Formula	Symmetry	Functional	Result
copper cobalt tin sulfide	I-42m	r²SCAN	first-neighbor distance r(Co–S) 2.29 Å; first-neighbor distance r(Cu–S) 2.29 Å; first-neighbor distance r(Sn–S) 2.45 Å
ZnBeTe2 (zinc beryllium telluride)	Cm	r²SCAN+rVV10	hull distance 12 meV per atom; energy of cohesion 3.13 eV atom⁻¹; crystal density 5.45 g/cm^3; formation energy per atom including spin-orbit coupling -0.475 eV atom⁻¹
Sc2Pd5Zn intermetallic	Pbam	r²SCAN	⟨ε_2^inter⟩ (800–2500 nm) 29
C9H8N4O2S	P-1	r²SCAN+rVV10 shifted to the HSE06 gap	RI (long-wavelength limit) 1.87; ε_inf 3.49; RI at 589 nm 1.93; Δn(λ → ∞) 0.319; double refraction for 589 nm light 0.369; photon energy at which the direct absorption coefficient reaches 1 μm⁻¹ 2.70 eV
Tl3Mn2Cl7 (thallium manganese chloride)	I4/mmm	r²SCAN+U+rVV10	Mn spin moment magnitude (with SOC) 4.42 μ_B
NiAlCrO4	P41	r²SCAN+U	absolute difference between majority- and minority-spin VBM energies 0.71 eV; opposite-spin conduction band edge above the CBM 1.27 eV
MnZn6	Fm-3m	r²SCAN	unscreened Drude plasma energy 4.48 eV; lowest volume plasmon energy E_p 12.71 eV; quasi-static Q_LSPR (−ε_1/ε_2) at 633 nm 0.34; opaque-surface solar absorptance α_sol 32 %; fraction of daylight transmitted by a 10-nm-thick film 15 %; ⟨ε_2^inter⟩ (800–2500 nm) 49
V4SiSb2	I4/mcm	r²SCAN	bulk modulus B_0 89 GPa
ZrCo3Ge2 (zirconium cobalt germanide)	C2/m	r²SCAN	magnetic moment per atom 0.00 μB per atom
CoBi2 intermetallic	C2/m	r²SCAN+rVV10	DOS at E_F 0.56 per eV per atom
CaNi2In2 intermetallic	C2/m	r²SCAN	electron occupation of the 3d subshell per nickel atom 9.0; band center ε_3d − E_F of occupied Ni states -1.69 eV; electron occupation of the 5s subshell per indium atom 1.3; band center ε_5s − E_F of occupied In states -5.87 eV; electron occupation of the 5p subshell per indium atom 2.4; band center ε_5p − E_F of occupied In states -2.89 eV
Cs4(SH)2Se	I4/mmm	r²SCAN+rVV10	formation energy -1.06 eV atom⁻¹
Y6Cu2Au intermetallic	Immm	r²SCAN	volume-normalised absorption cross-section of a small spherical particle in water over 400–700 nm 24 μm²/μm³; volume-normalised absorption cross-section of a small spherical particle in water over 700–1350 nm 5.2 μm²/μm³
Zr2MoGa intermetallic	P4/mmm	r²SCAN	wavelength of the dip in reflectivity 660 nm; R_min at the reflectivity dip 50 %
AuSnF6 (gold tin fluoride)	P-1	r²SCAN+rVV10	maximum spin moment within an atomic sphere 0.62 μ_B
K2Pa2PuSe6	C2/m	r²SCAN+rVV10	electron occupation of the 5f subshell per plutonium atom 5.6; band center ε_5f − E_F of occupied Pu states -0.77 eV; electron occupation of the 4p subshell per selenium atom 4.6; band center ε_4p − E_F of occupied Se states -3.66 eV